crystal; space group; system; functional; remark; result
titanium silicide TiSi2; Cmcm, no. 63; germanium interstitial migration, axes a < c < b; r²SCAN; not checked against measurements; "migration barrier (along [001]) 1.37 eV; migration barrier (within the (010) plane) 1.78 eV; migration barrier (in all three dimensions) 1.88 eV; solution energy at the highest saddle (against bulk Ge) 6.15 eV; energy of the true interstitial above the lowest form, where it takes a host atom's site 1.27 eV; migration barrier as a true interstitial, never resting on a host atom's site 1.00 eV"
intermetallic OsAl; Pm-3m, no. 221; manganese diffusing by the vacancy mechanism, on Os's site, paired with a vacancy of Os; r²SCAN; "not checked against measurements; an upper bound; activation energies built on it missed their lab check"; "migration barrier (in all three dimensions) 2.93 eV; top of the highest hop in which the guest moves (above the lowest guest-vacancy pair) 2.34 eV"
zirconium boride ZrB2; P6/mmm, no. 191; iridium interstitial migration; optB86b-vdW on r2SCAN geometries; not checked against measurements; "migration barrier (within the (001) plane) 3.63 eV; upper bound on the migration barrier (in all three dimensions) 4.07 eV; energy of the true interstitial above the lowest form, where it takes a host atom's site 3.39 eV; migration barrier as a true interstitial, never resting on a host atom's site 0.52 eV"
RuSi; Pm-3m; Y migration by the vacancy mechanism, on Si's site, paired with a vacancy of Si; optB86b-vdW on r2SCAN geometries; "not checked against measurements; activation energies built on it missed their lab check"; "migration barrier (in all three dimensions) 2.47 eV; top of the highest hop in which the guest moves (above the lowest guest-vacancy pair) 2.47 eV"
MoN; Pnma; Be migration by the vacancy mechanism, on Mo's site, paired with a vacancy of Mo, axes b < c < a; PBEsol on r2SCAN geometries; "not checked against measurements; the perfect host can distort, which makes this less sure; a structure wasn't relaxed in its final electronic state; activation energies built on it missed their lab check"; "migration barrier (along [010]) 3.26 eV; upper bound on the migration barrier (in all three dimensions) 3.51 eV; top of the highest hop in which the guest moves (above the lowest guest-vacancy pair) 3.26 eV"
vanadium nitride VN; P-6m2, no. 187; platinum interstitial migration; RPBE on r2SCAN geometries; not checked against measurements; "migration barrier (in all three dimensions) 1.17 eV; solution energy at the highest saddle (against bulk Pt) 14.13 eV"
Si2N2O; Cmc21; W migration by the interstitial mechanism, path: the lowest for long-range travel along one line, charge +2; HSE; "a change of spin could lower the barrier; not checked against measurements"; "migration barrier 0.98 eV; migration volume (positive if pressure raises the barrier) 3.5 Å³"
grain-boundary diffusion of the Ru self-interstitial atom in CsCl-type RuAl along the Σ3 (112) symmetric [1-10] tilt boundary; -; -; GGA-PBEsol; "not checked against measurements; the defect's lowest form includes an antisite, and might come apart"; "migration barrier (along [1-10]) 0.53 eV; migration barrier (along [11-1]) 1.17 eV; migration barrier in the easiest direction minus the bulk's 0.46 eV; migration barrier in the easiest direction minus the bulk's, plus the segregation energy -0.80 eV"
tantalum nitride TaN; P-62m, no. 189; osmium diffusing by the vacancy mechanism, on Ta's site, paired with a vacancy of Ta; optB86b-vdW on r2SCAN geometries; "not checked against measurements; activation energies built on it missed their lab check"; "migration barrier (along [001]) 3.64 eV; upper bound on the migration barrier (in all three dimensions) 4.99 eV; top of the highest hop in which the guest moves (above the lowest guest-vacancy pair) 2.01 eV"
vanadium nitride V2N; P-31m, no. 162; manganese diffusing by the vacancy mechanism, on V's site, paired with a vacancy of V; r²SCAN; "not checked against measurements; activation energies built on it missed their lab check"; "migration barrier (within the (001) plane) 2.54 eV; upper bound on the migration barrier (in all three dimensions) 2.63 eV; top of the highest hop in which the guest moves (above the lowest guest-vacancy pair) 1.66 eV"
WN; Pm-3m; Zr migration by the interstitial mechanism; optB86b-vdW on r2SCAN geometries; "not checked against measurements; a lower path may be missing"; "migration barrier (in all three dimensions) 6.32 eV; solution energy at the highest saddle (against bulk Zr) 4.82 eV"
diffusion of the O self-interstitial along the Σ13 (510)[001] symmetric tilt grain boundary in rock-salt MgO; -; charge -2; r²SCAN; "this method missed its lab check; no finite-size charge correction"; migration barrier (along [001]) 0.49 eV